First-principles data

With rev-vdW-DF2, we obtain for the reaction MoO2Cl2* → MoO2Cl* + Cl* on Mo(110) precovered with 5.3 Cl per nm² (1.12 nm² cell) (remark: the layer rearranges into a higher form than its reference, and a lower one may exist) a Mo-Cl distance in the transition state (breaking bond) of 3.01 Å, a magnitude of the transition state's imaginary frequency (rigid slab) of 37 cm-1, a net Bader charge on the adsorbate in the transition state of -2.18 e and a zero-point correction to the forward barrier of -0.01 eV.
With rev-vdW-DF2, we obtain for the reaction MoOCl4* + Si* → MoOCl3* + SiCl* on Si-terminated tetragonal MoSi2(112) a Mo-Cl distance in the transition state (breaking bond) of 2.94 Å, a Cl-Si distance in the transition state (forming bond) of 2.42 Å, a magnitude of the transition state's imaginary frequency (rigid slab) of 104 cm-1, a net Bader charge on the adsorbate in the transition state of -1.54 e and a zero-point correction to the forward barrier of -0.01 eV.